B2GP-PLYP-D3(BJ)//ωB97X-D3(BJ) gives the gas-phase dissociative ionization e⁻ + GeClBr3 → GeBr3 + Cl⁺ + 2 e⁻ (remark: not checked against measurements) a thermochemical threshold energy at 0 K of 16.51 eV. B2GP-PLYP-D3(BJ)//ωB97X-D3(BJ) gives the gas-phase dissociative ionization e⁻ + AlH(NMe2)2 → Al(NMe2)2 + H⁺ + 2 e⁻ (remark: not checked against measurements) a thermochemical threshold energy at 0 K of 17.21 eV. ωB97M-V//ωB97X-D3(BJ) predicts that the gas-phase dissociative electron attachment e⁻ + TaBr → Ta + Br⁻ (remark: not checked against measurements; a ground state's spin is unsure; an atom's spin-orbit lowering may be too small) has a thermochemical threshold energy at 0 K of 0.25 eV. r²SCAN-D4//ωB97X-D3(BJ) gives the gas-phase dissociative ionization e⁻ + SiH3(vinyl) → SiH3 + C2H3⁺ + 2 e⁻ (remark: not checked against measurements) a thermochemical threshold energy at 0 K of 12.51 eV. B2GP-PLYP-D3(BJ)//ωB97X-D3(BJ) predicts that F atom elimination from TaF4(NH2) upon gas-phase electron capture to leave the TaF3(NH2)⁻ anion (remark: not checked against measurements) has a thermochemical threshold energy at 0 K of 4.82 eV. r²SCAN-D4//ωB97X-D3(BJ) gives the gas-phase dissociative electron attachment e⁻ + GeClI3 → GeI3 + Cl⁻ (remark: not checked against measurements) a thermochemical threshold energy at 0 K of -0.18 eV. r²SCAN-D4//ωB97X-D3(BJ) gives the gas-phase dissociative electron attachment e⁻ + Pd(allyl)(OH) → Pd(allyl)⁻ (rearranged) + OH (remark: not checked against measurements) a thermochemical threshold energy at 0 K of 2.60 eV. r²SCAN-D4//ωB97X-D3(BJ) predicts that the gas-phase dissociative electron attachment e⁻ + SiH3(vinyl) → SiH2(vinyl)⁻ + H (remark: not checked against measurements) has a thermochemical threshold energy at 0 K of 2.40 eV. CCSD(T)//ωB97X-D3(BJ) predicts that fragmentation of vapor-phase AlCl(OH2) on electron capture into a structurally rearranged Al(OH2)⁻ ion and a neutral chlorine atom (remark: not checked against measurements) has a thermochemical threshold energy at 0 K of 2.29 eV. PBE0-D3(BJ)//ωB97X-D3(BJ) gives the gas-phase electron-impact dissociative ionization AlBr3(CO) + e⁻ → CO⁺ + AlBr3 + 2e⁻ (remark: not checked against measurements) a thermochemical threshold energy at 0 K of 14.52 eV. B2GP-PLYP-D3(BJ)//ωB97X-D3(BJ) predicts that the gas-phase dissociative electron attachment e⁻ + TiCpCl2 → TiCpCl⁻ + Cl (remark: not checked against measurements; a ground state's spin is unsure) has a thermochemical threshold energy at 0 K of 3.97 eV. B2GP-PLYP-D3(BJ)//ωB97X-D3(BJ) predicts that the gas-phase dissociative electron attachment e⁻ + BMe2(NCO) → BMe(NCO) + CH3⁻ (remark: not checked against measurements) has a thermochemical threshold energy at 0 K of 4.35 eV. PBE0-D3(BJ)//ωB97X-D3(BJ) gives the SiBrI2⁺ + F + 2e⁻ channel in electron ionization of gaseous SiFBrI2 (remark: not checked against measurements) a thermochemical threshold energy at 0 K of 13.36 eV. PBE0-D3(BJ)//ωB97X-D3(BJ) gives the gas-phase dissociative ionization e⁻ + SiMe(vinyl) → SiMe + C2H3⁺ + 2 e⁻ (remark: not checked against measurements) a thermochemical threshold energy at 0 K of 12.23 eV. PBE0-D3(BJ)//ωB97X-D3(BJ) predicts that the gas-phase ion-pair formation e⁻ + AsH2(vinyl) → AsH(vinyl)⁺ + H⁻ + e⁻ (remark: not checked against measurements) has a thermochemical threshold energy at 0 K of 10.43 eV. r²SCAN-D4//ωB97X-D3(BJ) predicts that the gas-phase electron-impact dissociative ionization ZrF3(NH2) + e⁻ → NH2⁺ + ZrF3 + 2e⁻ (remark: not checked against measurements) has a thermochemical threshold energy at 0 K of 15.27 eV.